r2SCAN+U run on Li4NiSi2O7 (P1) finished: VB1–VB2 splitting in the spin channel of the VBM = 0.06 eV
r2SCAN+U run on SrMnF4 (I4_1/a) finished: VB1–VB2 splitting in the spin channel of the VBM = 0.15 eV
r2SCAN+U run on K3CdMn2F9 (P-3m1) finished: VB1–VB2 splitting in the spin channel of the VBM = 0.00 eV
r2SCAN+U run on BaV4O9 (P2/c) finished: VB1–VB2 splitting in the spin channel of the VBM = 0.07 eV
r2SCAN run on Tl2CuMnS4 (Fddd) finished: VB1–VB2 splitting in the spin channel of the VBM = 0.28 eV
r2SCAN+U run on Tl2ZnCoF6 (Fm-3m) finished: VB1–VB2 splitting in the spin channel of the VBM = 0.00 eV
r2SCAN+U run on Na3Cr3GeO8 (R-3m) finished: VB1–VB2 splitting in the spin channel of the VBM = 0.03 eV
r2SCAN+U run on BaGdNiFeO5 (P4mm) finished: VB1–VB2 splitting in the spin channel of the VBM = 1.06 eV
r2SCAN+U run on KGe2V3O9 (P6_3/mmc) finished: VB1–VB2 splitting in the spin channel of the VBM = 0.00 eV
r2SCAN+rVV10 run on CoVS3 (P21/m) finished: VB1–VB2 splitting in the spin channel of the VBM = 0.40 eV
r2SCAN+U run on Li5FeBr8 (Cmmm) finished: VB1–VB2 splitting in the spin channel of the VBM = 0.02 eV
r2SCAN run on NaGdPdO3 (C2/m) finished: VB1–VB2 splitting in the spin channel of the VBM = 0.07 eV